Within r2SCAN, germanium diffusion along the Σ5 (310)[001] symmetric tilt grain boundary in fcc gold (remark: this method missed its lab check) is found to have a migration barrier of the pair of substitutional Ge and a vacancy on Au sites (along [001]) of 0.40 eV and a migration barrier of the pair of substitutional Ge and a vacancy on Au sites (along [1-30]) of 0.40 eV.